Crystal, Space group, System, Functional, Mean electron mass [electron masses]
rhombohedral InGa2AlO6 (indium gallium aluminum oxide), "R3, No. 146", -1.5% axial strain in the [0001] direction, DFT-PBEsol, 0.26
cubic TiScSnLaO6, "F-43m, No. 216", -, DFT-r2SCAN, 0.95
GeSiO4, P63, at 6 GPa, WC, 0.54
BiAlO3, R3m, +1.5% uniaxial strain along [11-20], AM05, 0.31